SiH(NMe2)3 adsorbed on fluorinated rutile TiO2(110), with 5.2 terminal F and 5.2 bridging F per nm², coverage 0.87 per nm², intact
functional: RPBE-D3//r2SCAN+rVV10
remark: not checked against measurements; its spin isn't that in which it was relaxed; the gap nearly closes, so it's sensitive to the cell and method; depends on the slab's thickness; the surface is metastable, as it has a lower form; at best metastable, as a reacted form is lower in r2SCAN+rVV10
adsorption energy, negative when adsorption is favourable: -1.20 eV

ScF3(100) at its sixfold site, reaction Sc* + 3 F* + Si(CH3)3(OCH3)(g) → Sc vacancy + ScF2(OCH3)(g) + SiF(CH3)3(g) at a top Sc atom (originally bonded to 6 F), 1.62 nm² cell
functional: ωB97M-V//r2SCAN+rVV10
remark: r2SCAN+rVV10 missed its lab check on which materials etch; includes a rearrangement of the surface; the vacancy's form may be peculiar to r2SCAN+rVV10
ΔE_overall per atom removed: 4.56 eV

breaking of the Si–O bond by an aqueous HF2⁻ ion in a Si(OH)3-OSi(NH2)3 cluster representing silicon oxynitride, 3 further explicit waters, etchant at 1 mol/L, associative path
functional: ωB97M-V/C-PCM//B3LYP-D4
remark: this method missed its lab check; the change with temperature is unreliable
log10(k_Eyring/s⁻¹) per bond at 80 °C with 1 mol/L etchant: 4.9

α-quartz GeO2, migration of the boron interstitial, path: the lowest for long-range travel along one line, charge +3
functional: r2SCAN meta-GGA
remark: depends on the cell's size; a rival form or path lies close; not checked against measurements
activation energy for migration under hydrostatic strain, volume change -1.5%: 0.676 eV
activation energy for migration under hydrostatic strain, volume change +1.5%: 0.689 eV
activation energy for migration under -2% biaxial strain in the (001) plane: 0.583 eV
activation energy for migration under +2% biaxial strain in the (001) plane: 0.770 eV
diffusion barrier for the most favourable orientation under uniaxial [100] loading, strain -1%: 0.657 eV
diffusion barrier for the most favourable orientation under uniaxial [100] loading, strain +1%: 0.699 eV

TaI5 + GeH4 → TaHI4 + GeH3I (gas-phase ligand exchange)
functional: transition-state theory with Eckart tunneling on PBE0-D3(BJ)//ωB97X-D3(BJ)
remark: not checked against measurements
log₁₀[k_∞(100 °C)/(cm³ molec⁻¹ s⁻¹)]: -22.8
log₁₀[k_∞(200 °C)/(cm³ molec⁻¹ s⁻¹)]: -20.8
log₁₀[k_∞(300 °C)/(cm³ molec⁻¹ s⁻¹)]: -19.5
log₁₀[k_∞(400 °C)/(cm³ molec⁻¹ s⁻¹)]: -18.5

the reaction H2* → 2 H* on Mo(110) precovered with 12.5 NH per nm², 1.12 nm² cell
functional: optB88-vdW//rev-vdW-DF2
remark: not checked against measurements
reaction energy with each species adsorbed separately: -0.59 eV

Zn-substituted rocksalt MgO (1 Zn_Mg per 16-f.u. cell), stress-free, space group Im-3m
functional: HSE06 on r2SCAN+rVV10 geometries
remark: not checked against measurements
calculated VBM–CBM gap: 6.3 eV

cubic diamond (C), germanium–vacancy pair, charge +1, spin 1/2, about C2h symmetry, nucleus: Ge with 6 C at 2.02 to 2.04 Å, part of the defect, 2.02 Å from the atom with the most spin
functional: r2SCAN on HSE06 geometries
remark: the sign means little, as η is near 1
⁷³Ge quadrupolar coupling constant: 16.0 MHz

CH2C(CH)CH2* → CH2CCH* + CH2* on Al-terminated Ni2Al3(10-11)
functional: RPBE//rev-vdW-DF2
remark: not checked against measurements
reaction energy with each species adsorbed separately: -0.10 eV

clean monoclinic HfO2(001) surface, surface Hf atom (bonded to 6 O and H; 1.0 Å below the adsorbate-free surface's top heavy atom) beside reacted SiHMe3 (split into C3H9Si (on Hf and O) and H (on Hf)), coverage 0.95 per nm²
functional: PBEsol ΔSCF on r2SCAN+rVV10 geometries
remark: its lab check passed, but had no case like this; the surface is metastable, as it has a lower form; its calibration, in a metal, may not carry over; other products may be lower; less sure for a transition metal in a compound
Hf 4f7/2 binding energy (referenced to the vacuum level of the adsorbate-free surface, calibrated to one measured line): 21.52 eV

amorphous In-Ga-Zn oxide (In:Ga:Zn = 2:3:1), Ga atom (bonded to 5 O; 2.61 Å from the defect) at an O vacancy (charge +2; the missing O was bonded to 1 In, 1 Ga and 1 Zn; nearest metals Zn at 2.3 Å, In at 2.4 Å, Ga at 2.6 Å, In at 3.0 Å and In at 3.2 Å)
functional: LAK on r2SCAN geometries
remark: such values missed their lab check; a learned potential made the glass; includes a lasting rearrangement of the glass
C_Q(⁷¹Ga): -15.9 MHz

zincblende ZnS, nitrogen on the sulfur site, net spin 1 μB at charge 0 and 0 μB at charge -1
functional: HISS + one-dimensional multiphonon theory with HSE06 coupling
remark: one vibration describes it poorly; from an extrapolated curve; near or past the s-wave limit, so it only shows fast capture; such values missed their lab check badly, and real capture can be far faster
direct NMP hole capture cross section, 300 K, charge state -1: 1.3e-12 cm²